{"formula": "LiAlGe", "sg": "F-43m", "xc": "DFT-PBEsol", "mean density of states in a window of roughly ±0.4 eV centred on EF [states/eV per atom]": 0.043}
{"formula": "Cs3KP2O6F2", "sg": "Pmn21", "xc": "DFT-r2SCAN", "remark": "doubtful", "hole effective mass mh* harmonically averaged over directions [m_e]": 6.243}
{"formula": "CdZnS2", "sg": "R3m", "case": "(11-20) surface, 3.9 Å film", "xc": "PW91", "IP [eV]": 6.06}
{"formula": "PbSiC2", "sg": "P3m1", "xc": "DFT-PBEsol", "mean atomic volume [Å³ per atom]": 13.9}
{"formula": "SnPtSe4", "sg": "C2/m", "case": "ultrathin sheet, number of layers: 2", "xc": "r2SCAN+rVV10", "cleavage energy [J m⁻²]": 0.30}
{"formula": "HfSn3O8", "sg": "P-42m", "xc": "HSE06@PBE", "calculated band gap [eV]": 3.01}
{"formula": "Al2PAs", "sg": "Cm", "case": "(010) surface, 6.0 Å film", "xc": "DFT-PBEsol", "IP [eV]": 5.48}
{"formula": "LaAl2Pb2", "sg": "P-3m1", "case": "(10-11) surface, 10.9 Å thick film", "xc": "DFT (LDA)", "surface energy per unit area [J m⁻²]": 0.81}
{"formula": "GaAl2AsSb2", "sg": "P3m1", "case": "(11-20) surface, 4.3 Å thick film", "xc": "DFT-PBE", "IP [eV]": 5.16}
{"formula": "PtGe2", "sg": "Pnnm", "case": "(110) surface, 12.7 Å thick film", "xc": "DFT-PBEsol", "average nearest-neighbor distance ⟨dNN⟩ [angstrom]": 2.503, "slab thickness d between the centres of the outermost atoms [angstrom]": 11.13, "shortest nearest-neighbor distance [angstrom]": 2.460}
{"formula": "Tl4Se3S", "sg": "Fmm2", "xc": "PET-OMat-S (machine-learned potential)", "E_f [eV per atom]": -0.27}
{"formula": "PbZnSSe", "sg": "P63mc", "case": "(10-10) surface, 3.4 Å film", "xc": "HSE06@PBE", "conduction band minimum below the vacuum level [eV]": 3.58}